Simulation summary

At the PET-MAD-S 1.6 (machine-learned potential) level, InSc2N3 (I4/mmm) shows a modulus of rigidity (Hill average) of 131.3 GPa, a VRH-averaged elastic modulus E of 319.7 GPa, a C11 of 387.0 GPa, a C12 of 64.82 GPa, a C13 of 118.7 GPa and a C33 of 321.5 GPa.
According to PET-OMat-S (machine-learned potential), Pd5RuGe3 (Amm2) has a modulus of rigidity (Hill average) of 36.63 GPa, a VRH-averaged elastic modulus E of 101.9 GPa, a Poisson's ratio (Hill) of 0.391, an aggregate compressional wave velocity V_P of 4.471 km/s, an aggregate shear-wave velocity V_S of 1.894 km/s and a Θ_D (elastic) of 256.4 K.
According to SevenNet-0 (machine-learned potential), Ba2ZrPbO6 (P4/mmm) has a modulus of rigidity (Hill average) of 69.15 GPa, a VRH-averaged elastic modulus E of 173.8 GPa, a C11 of 209.0 GPa, a C12 of 83.96 GPa, a C13 of 64.00 GPa and a C33 of 228.8 GPa.
At the PBE+D3(BJ) level, Al4PN3 (P-43m) (remark: doubtful) shows a modulus of rigidity (Hill average) of 76.98 GPa, a VRH-averaged elastic modulus E of 197.7 GPa, a C11 of 219.5 GPa, a C12 of 118.9 GPa, a C44 of 102.4 GPa and a Poisson's ratio (Hill) of 0.284.
At the PET-MAD-S 1.6+D3(BJ) (machine-learned potential) level, AlB2N2P (Cm) shows a modulus of rigidity (Hill average) of 46.41 GPa, a VRH-averaged elastic modulus E of 117.6 GPa, a Poisson's ratio (Hill) of 0.267, an aggregate compressional wave velocity V_P of 8.018 km/s, an aggregate shear-wave velocity V_S of 4.520 km/s and a Θ_D (elastic) of 634.9 K.
At the SevenNet-0 (machine-learned potential) level, SnTeO4 (Cmmm) shows a modulus of rigidity (Hill average) of 58.30 GPa and a VRH-averaged elastic modulus E of 155.4 GPa.
At the MACE-MPA-0 (machine-learned potential) level, YAl3O6 (Pm) shows a modulus of rigidity (Hill average) of 52.60 GPa, a VRH-averaged elastic modulus E of 137.6 GPa, a Poisson's ratio (Hill) of 0.307, an aggregate compressional wave velocity V_P of 6.967 km/s, an aggregate shear-wave velocity V_S of 3.674 km/s and a Θ_D (elastic) of 544.5 K.
At the PET-OMat-S (machine-learned potential) level, SrMg2Bi2 (P-3m1) (on the lattice of CaMg2Bi2) shows a modulus of rigidity (Hill average) of 22.92 GPa, a VRH-averaged elastic modulus E of 58.65 GPa, a C11 of 77.37 GPa, a C12 of 30.64 GPa, a C13 of 29.47 GPa and a C33 of 66.41 GPa.